According to r2SCAN meta-GGA, CuCd in No. 62 (at the lattice parameters of PdCd) has a lowest q = 0 optical phonon frequency ν_opt (minus sign if imaginary) of 50.05 1/cm.